First-principles data

compound & space group & system & theory & result \\
\hline
W2FeB2 & P4/mbm & - & DFT-r2SCAN & DOS near E$_F$ (about ±0.2 eV) 0.429 states/eV per atom; spin polarization near the Fermi level 4.25 %; max. atomic spin moment m$_s$ 2.319 μB \\
Ti4N2O5 & I4cm & on the lattice of Zr4N2O5 & DFT-PBEsol & lowest zone-center optical phonon frequency (negative if imaginary) -87.91 1/cm \\